Computed values

crystal & symmetry & system & theory & result \\
\hline
tetragonal CaCu$_{2}$O$_{2}$ & I4$_{1}$/amd & - & HSE06 hybrid DFT & computed widest gap in the density of states around E$_{F}$ 2.877 eV; computed energy of the lowest unoccupied state relative to the highest occupied state 2.877 eV \\
hexagonal Hf$_{4}$InGaN$_{2}$ & P$\bar{6}$m2 & point defect C$_{\mathrm{N}}$, 1 in 8 & r2SCAN meta-GGA & DOS within ~0.4 eV of E$_{F}$ 0.315 states/eV per atom \\